First-principles data

crystal; space group; case; functional; remark; result
AlPt2; -; (100)-oriented slab, thickness ≈ 11 Å; HSE06; -; calculated bandgap 0.00 eV
GaIn2N6Sc3; Pm, no. 6; Sc-site Cd (site 3 of 3), substitution level 1/12; BEEF-vdW; -; "calculated maximum gap around the Fermi energy 1.024 eV; calculated energy of the lowest unoccupied state relative to the highest occupied state 0.000 eV"
Sn2SrTe3; Immm, no. 71; (100) face, 9.1 Å thick film; HSEsol; -; calculated smallest valence-to-conduction band gap at the same k-point 1.407 eV
Ge2PdPt3; Pmc21, no. 26; neutral antisite Pd on the Ge sublattice (next to 4 Pd and 5 Pt), calculated in a cell of 24 atoms; HSE06; -; DOS within ~0.4 eV of EF 0.316 states/eV per atom
Pd2Sn3; P63/mmc; Ag substituting for Pd, 1 in 12; r2SCAN+SOC; doubtful: it includes the strain energy of another functional's geometry; energy of substitution 1.36 eV
Co2Si3Ti2Zr; Cmcm, no. 63; -; BEEF-vdW; -; DOS within ~0.4 eV of EF 0.795 states/eV per atom
Ca2Zn3Ge; Pmc21; -; HSE06; doubtful: it includes the strain energy of another functional's geometry; formation energy -0.38 eV per atom
BrHK2O; P21/m, no. 11; (100) face, 6.3 Å thick film; PBE0@PBE; -; calculated bandgap 5.54 eV
AuBa6Pt2; P-31m, no. 162; Ba-site La, substitution level 1/18; PBEsol; -; DOS within ~0.4 eV of EF 0.683 states/eV per atom
Au3In4Sb2; Immm, no. 71; (010) face, 4.7 Å thick film; r²SCAN; -; E_surf 0.46 J/m^2
CdS3Zn2; Imm2, no. 44; (100) face, 7.7 Å thick film; r2SCAN+D4; -; VBM depth below vacuum 6.28 eV
Br4Mo; C2/m, no. 12; neutral Mo monovacancy, supercell of 30 atoms, under molybdenum-rich conditions; MACE-MPA-0 (machine-learned potential); doubtful: it includes the strain energy of another functional's geometry; energy of formation 3.11 eV
AgCu2Pt; I4/mmm, no. 139; -; EAM (force field); doubtful: it relaxed to a cell whose proportions differ from the given one's by over 8%; bulk modulus 142 GPa
BGaMn; Cmmm, no. 65; (110) face, 5.5 Å thick film; PBEsol+DMFT; -; "largest persistent d-electron local moment in the paramagnet 2.557 μB; maximum equal-time d-shell moment 2.969 μB"
In3Ir2Mg3Pt; P-62m, no. 189; (10-10) face, 19.7 Å thick film; PBEsol; -; DOS within ~0.2 eV of EF 0.414 states/eV per atom
CoCu2Ni3; Pmn21, no. 31; (100) face, 7.4 Å thick film; HSE03; -; E_vac − EF 4.20 eV